GW (G0W0@PBE) run on c-sodium tetrathioantimonate, +2% uniaxial strain along [111], other dimensions held finished: theoretical Eg (direct) = 3.422 eV